Calculations on BaYMn4P4 [P4/mmm] (at p = 3 GPa) with MACE-MPA-0 (machine-learned potential) yield a C44 of 64.21 GPa, a polycrystalline Poisson's ratio ν (Hill average) of 0.281, a longitudinal sound speed in the polycrystalline material of 5.650 km s⁻¹, a v_t (polycrystal) of 3.118 km s⁻¹ and a Debye characteristic temperature from elastic data of 409.0 K.

With r2SCAN meta-GGA, we obtain for rock-salt CaS [Fm-3m] a m_h* (harmonic average over directions) of 0.523 m0.

Calculations on Ni7CuIn4 [P-6m2] with TASK yield a density of electronic states g(E) within roughly 0.4 eV on either side of the Fermi level of 0.612 states/eV per atom.

Calculations on Hf6CuTeSe [P-6] with r2SCAN+SOC yield a density of electronic states g(E) within roughly 0.2 eV on either side of the Fermi level of 0.464 states/eV per atom.

With optB88-vdW, we obtain for Co3Pd2 [P4/mmm] a volume per atom of 12.7 Å3/atom.

Calculations on Fe3Al [I4/mmm] (spin polarization neglected) with DFT (PBEsol) yield a volume per atom of 10.7 Å3/atom.

With r2SCAN meta-GGA, we obtain for Ca2Co2Cu [Immm] (magnetic ordering: UUD) a density of electronic states g(E) within roughly 0.4 eV on either side of the Fermi level of 0.767 states/eV per atom, a spin polarization near E_F of -19.21 % and a maximum site-projected spin moment of 1.448 μB.

With BEEF-vdW, we obtain for Pd3Co2 [Cmmm] a total magnetic moment per atom of 0.95 Bohr magnetons per atom.